Crystal & Symmetry & System & Functional & Remark & Result \\
\hline
Mo & Im3̄m & [001] step on the (110) surface, unreconstructed, monatomic step, from vicinal (750), terrace width 13.3 Å & r²SCAN+rVV10 on rescaled PBEsol geometries & such dipoles came out smaller than the few measured ones & step dipole moment per repeat unit (positive when it reduces the work function) 0.270 D \\
an isolated pair of neutral As and Ba atoms & - & lowest electronic state found, spin-unrestricted & scalar-relativistic r²SCAN & - & ⟨S²⟩ at 0.7 Å 8.76; ⟨S²⟩ at 0.8 Å 0.75; ⟨S²⟩ at 0.9 Å 0.75; ⟨S²⟩ at 1 Å 0.75; ⟨S²⟩ at 1.1 Å 0.75; ⟨S²⟩ at 1.2 Å 0.75 \\
clean tungsten (110) surface & - & ordered monolayer of the thiol C11H22S (R-SH → RS* + ½ H2, R = undec-10-enyl), molecules packed at 3.54 per nm², 1 to a cell & rev-vdW-DF2 & not checked against measurements & SAM formation energy per molecule vs the unfunctionalized surface and gas-phase precursor (negative if exothermic) -3.32 eV; grafting energy per unit area from the vapour onto the ungrafted surface (negative = favourable) -11.7 eV/nm²; work function of the bare surface 5.07 eV \\
o-HfO₂ & Pca2₁ & hydrogen interstitial, charge -1, C1 symmetry, local vibrational mode: the highest of 3 & r2SCAN & - & change in harmonic wavenumber upon deuteration at the defect's H site -456.5 cm^-1; H/D wavenumber ratio in the harmonic approximation on deuteration of the defect 1.401 \\
the reaction RuH2(PF3)4(g) + 1/8 chd(g) → Ru(s) + 4 PF3(g) + 3/4 CH4(g) & - & chd: 1,3-cyclohexadiene & rev-vdW-DF2 & this method missed its lab check, putting depositions too far uphill & electronic reaction energy ΔE_r 1.31 eV; ΔG_rxn (200 °C, each gas at 1 bar) -1.54 eV; ΔG_rxn (300 °C, each gas at 1 bar) -2.10 eV; ΔG_rxn (400 °C, each gas at 1 bar) -2.64 eV \\
amorphous Si3N4 with 4.3 NH2 and 4.3 NH per nm² & - & reaction Mo(CO)6 → MoC6O6(NH2)* (in which the surface's Si-N bond parts, with what it took from the surface in brackets) at a full inhibitor layer of 1,2,4-triazole (bound by triazole + NH2* → C2H2N3* + NH3; 3.4 per nm²), less one molecule per cell,, 1.16 nm² cell & ωB97M-V//r²SCAN+rVV10 & not checked against measurements; its edge-sharing tetrahedra may be unusually reactive; one patch of a glass that a learned potential made; the slab has a lower form & transition-state energy relative to the separated reactants 1.46 eV; transition-state energy relative to the adsorbed state 2.25 eV; ΔE_TS = E_TS(with inhibitor) − E_TS(without inhibitor), best site on each surface 0.29 eV; energy change of reaction from isolated reactants to adsorbed products -0.23 eV \\
[Zn(C₂H₃N₃)(H₂O)₅]2+ cation in aqueous media & - & octahedral, singlet, ligand bound by 1 ring N, protonated at ring N; ligand, in any protonation state: 1,2,3-triazole & B3LYP-D4/C-PCM with no outer waters & - & maximum harmonic vibrational wavenumber 3826 cm^-1 \\
second transition state in the aqueous cleavage of the B-O bond of [B(OH)3-OSiH3]⁻ (a cluster model of borosilicate glass) by OH⁻ & - & 3 further explicit waters, etchant at 1 mol/L, dissociative path; at this point: B-O forms & ωB97M-V/SMD//B3LYP-D4 & continuum solvation is poor at so high a charge & IAO partial charge of the central B 0.90 e; IAO charge on the leaving O -1.05 e; Wiberg index for the partially formed B-O bond 0.21 \\
anatase TiO2 & I41/amd & Rh on Ti's site & HSE06 & the carriers may be the host's own; a charge may not be stable; a further charge may be stable & max. stable charge state q 3 e \\
the gas-phase reaction RuCpEt(CO)2 + NH3 → RuEt(NH2)(CO)2 + CpH & - & - & r²SCAN-D4//PBE0-D3(BJ) & not checked against measurements & ΔH(298 K) of reaction 181.6 kJ/mol \\
SiMe3Cl adsorbed on amorphous SiO2 with 4.1 F per nm² & - & intact molecule, surface coverage 0.69 nm^-2 & r²SCAN+rVV10 & one small patch, and a learned potential made the glass; the surface is metastable, as it has a lower form & Q_Bader(adsorbate), net 0.03 e; VL shift upon adsorption -0.37 eV \\
electron-induced dipolar dissociation of gaseous MoOF into O⁻ and MoF⁺ & - & - & CCSD(T)//ωB97X-D3(BJ) & not checked against measurements; some of this molecule's thresholds have a large triples correction & thermochemical reaction threshold ΔE(0 K) 13.24 eV \\
the gas-phase reaction Ge2H6 → GeH3 + GeH3 & - & - & ωB97M-V//PBE0-D3(BJ) & - & bond dissociation enthalpy at 298 K 282.0 kJ/mol; G(products) − G(reactants) at 298 K and 1 bar 234 kJ/mol; G(products) − G(reactants) at 500 K and 1 bar 202 kJ/mol; G(products) − G(reactants) at 700 K and 1 bar 170 kJ/mol \\
low-density a-InGaZnO₄ model with ρ = 5.24 g·cm⁻³ & - & 12 O atoms (those within 4 Å of the defect) at an O vacancy holding one H (charge -1; as H on metal; the missing O was bonded to 1 In, 1 Ga and 1 Zn; nearest metals Ga at 1.8 Å, Zn at 2.1 Å, In at 2.3 Å, Zn at 2.9 Å and Zn at 3.2 Å) & r2SCAN & not checked against measurements; a learned potential made the glass; it may ionize in a larger cell; metals trap two of the electrons, and in HSE06 such forms are almost never as stable as charge +1; without the cell's charged background, about 0.2 eV higher per unit of positive charge & average initial-state O 1s BE shift vs. the same atoms in the defect-free cell 0.02 eV \\
ring-opening step C6(ring, ad) → C6(chain, ad) at the Rh(111) surface & - & chain-C6: a chain of bare carbon atoms, ring-C6: a ring of bare carbon atoms & non-spin-polarized r²SCAN+rVV10//rev-vdW-DF2 & the same calculation in rev-vdW-DF2 missed its lab check; these minima needn't be the lowest & forward energy barrier measured from the nearest reactant-side minimum along the reaction path 1.169 eV; reverse reaction barrier, E_b,rev, from the minimum reached by downhill relaxation from the TS to the product side 0.810 eV \\
a-InGaZnO (In:Ga:Zn = 1:3:6) with one O atom replaced by Cl & - & O site, host d(O–Zn) = 1.93, 1.98, 2.00, 2.11 Å, E_F = E_CBM, μ = ½E(Cl₂) and ½E(O₂) & HISS & a learned potential made the glass; not checked against measurements; one site in one model & E_form, charge state +1 1.62 eV; E_form, charge state -1 3.13 eV \\
bare Ru(0001) versus amorphous HfO2 with 6.7 OH per nm² & - & initial uptake of tricarbonyl(trimethylenemethane)ruthenium after the inhibitor butylphosphonic acid (100 Pa; a full layer wherever it stays), precursor at 10 Pa & transition-state theory on optB88-vdW//r²SCAN+rVV10 (no better than guessing on published processes) & r2SCAN+rVV10 missed its lab check on sticking probabilities; first steps on ideal surfaces, not a film's selectivity; one patch of a glass that a learned potential made; this approach missed its lab check on selectivity; uptake on HfO2 may be too high; uptake on Ru(0001) is rough & log10[uptake rate on Ru(0001) / uptake rate on HfO₂] at 150 °C -41.2; log10[uptake rate on Ru(0001) / uptake rate on HfO₂] at 250 °C -33.5 \\
GaN in the flat-layer P6_3/mmc-type hexagonal structure (planarity imposed), 4.17% of cation sites occupied by Sc & - & stress-free, Ga₄₆Sc₂N₄₈ SQS supercell, one configuration & PBEsol & the same calculation in HSE06 missed its lab check & calculated E_g (counting any defect levels) 1.4 eV \\
amorphous In-Ga-Zn oxide (In:Ga:Zn = 1:2:1) & - & O atom (bonded to 2 Ga and 1 Zn; 3.82 Å from the defect) at interstitial H (charge +1; as a hydroxyl; nearest metals Ga at 2.4 Å, In at 2.6 Å, In at 2.7 Å, In at 2.9 Å and In at 3.0 Å) & HSE06 on r²SCAN geometries & such values missed their lab check; a learned potential made the glass & ¹⁷O quadrupole coupling C_Q (eQV_zz/h) 5.34 MHz \\
aqueous half-reaction [NiCl3(H2O)3] + e⁻ ⇌ [NiCl3(H2O)3]⁻ & - & - & LC-ωPBE-D3(BJ)/SMD//B3LYP-D4 with no outer waters and a literature proton hydration energy & the same calculation in ωB97M-V/SMD missed its lab check; the method's mean absolute error on like measurements is 0.44 V; spin-contaminated & standard reduction potential vs. SHE 2.04 V \\
2H-WSe₂ (P63/mmc) doped on the W site to Nb/(Nb + W) = 12.5% (2.0×10²¹ cm⁻³) & - & bulk layered structure, periodically repeated neutral impurities, r2SCAN+rVV10 lattice of the pure host, spin-orbit coupling not included & HSE06 on r²SCAN+rVV10 geometries & not checked against measurements & v_doped/v_undoped (band velocity at the Fermi surface, supercell folding corrected) 1.02; retained spectral weight (unfolded band, Fermi surface) 89 %; Nb character of the band at the Fermi surface 13 %; percentage contribution of the replaced atom to the undoped band at the Fermi level 9.4 % \\
Pd_Se defect in a free-standing 2H-WSe₂ monolayer & - & - & r²SCAN+rVV10 + SOC & such values missed their lab check & (1-/0) thermodynamic transition level above the valence band edge 1.53 eV; (1-/0) thermodynamic transition level below the conduction band edge -0.12 eV; absolute (0/-1) transition level (vacuum level = 0) -3.56 eV \\
dissociative (e,2e) ionization of gas-phase TaO(OH)₂ to OH⁺ and neutral TaO(OH) & - & - & B2GP-PLYP-D3(BJ)//ωB97X-D3(BJ) & not checked against measurements & thermochemical reaction threshold ΔE(0 K) 18.54 eV \\
Mo_3 on single-layer WS₂ & - & unreacted on the surface & PBEsol & the same calculation in r2SCAN+rVV10 missed its lab check; the flat form isn't level & energy of the heaped or upright form less the flat-lying form 0.10 eV \\
gaseous GaF(OCH3)2 & - & - & HSE06-D3(BJ)//r²SCAN+rVV10 & only r2SCAN+rVV10 has a lab check's verdict & E(dimer) − 2E(monomer), per dimer -2.21 eV \\
bare Ir(111) surface & - & C atom (bonded to 3 H and S) of intact adsorbed MeSH, surface coverage 0.98 nm⁻² & r²SCAN ΔSCF on r²SCAN+rVV10 geometries & not checked against measurements & core-level C 1s binding-energy shift (relative to C bonded to 3 H and S in gaseous MeSH, after adding the adsorbate-free surface's work function) -1.22 eV; initial-state part of the C 1s shift (relative to C bonded to 3 H and S in gaseous MeSH, after adding the adsorbate-free surface's work function) 1.45 eV; final-state (screening) part of the C 1s shift (relative to C bonded to 3 H and S in gaseous MeSH, after adding the adsorbate-free surface's work function) -2.67 eV \\
amorphous indium-gallium oxide (3:1 In:Ga) & - & O atom (neighbours In at 2.05 Å (which has 5 O), In at 2.11 Å (6 O), In at 2.15 Å (6 O)), no defects, quench #1, broadening = 1 eV, energy calibrated to expt. ZnO peak & r²SCAN with a full core hole & such values missed their lab check; a learned potential made the glass & O K-edge XANES onset energy at σ = 0.25 Mb 531.59 eV; centre of gravity of the oxygen K-edge X-ray absorption spectrum over 528–548 eV 538.29 eV; O K-edge NEXAFS peak position (1st of 4) 533.4 eV; absorption peak position E_peak at the O K edge (peak 2 of 4) 537.0 eV; hν at O K-edge XAS peak 3 of 4 539.5 eV; position of the 4th of 4 absorption peaks at the O K edge 543.6 eV \\
Zr substituting for Mo adjacent to V_Se in free-standing monolayer 2H-MoSe₂ & - & - & HSE06 & such sites, shapes and spins missed their lab check & Bader net charge on zirconium in charge state -1 1.74 e; net magnetic moment from spin at q = -2 0.0 μB; shortest Zr–Se interatomic distance at charge -2 2.62 angstrom; Bader net charge on zirconium in charge state -2 1.72 e \\
Ga dangling bond with two As and one O back-bond near the Al₂O₃/Ga-terminated GaAs(001) interface & - & 0.8 Å into the GaAs from interface 1, the upper cation-terminated (001) face of GaAs against Al2O3, total charge 0, reaction: Ga-H + H′2 → Ga-H′ + HH′ & r2SCAN & one path at one site in one model; the start was held apart, and is no minimum; a doubtful saddle; no saddle lies above both ends; not checked against measurements & forward reaction barrier 0.00 eV \\
Si & - & argon interstitial, neutral charge state & r²SCAN + T-matrix and Boltzmann transport & this method missed its lab check & threshold defect concentration (10% decrease in lattice thermal conductivity κ_lat, 300 K) 7.1e+18 cm⁻³; threshold defect concentration (50% decrease in lattice thermal conductivity κ_lat, 300 K) 1.2e+20 cm⁻³ \\
Sn-substituted Pca2₁ Hf₀.₅Zr₀.₅O₂, 6.25% of cation sites & - & ε_biax = -2%, (001) film, one Hf₁₅Zr₁₅Sn₂O₆₄ SQS, monodomain, axes: 1 long, 3 along P (P = 0 in fluorite) & PBEsol & not checked against measurements & elastic stiffness constant C44 90 GPa; elastic stiffness constant C55 96 GPa; elastic stiffness constant C66 143 GPa \\
zinc-blende SiC & - & calcium at the silicon position, chemical potentials referenced to the elemental phases & r²SCAN with HSE06 band edges & not converged with the cell's size; not checked against measurements & defect formation energy E^f for a mid-gap Fermi level 6.13 eV; thermodynamically stable charge state at E_F = E_VBM + E_g/2 0.00 e \\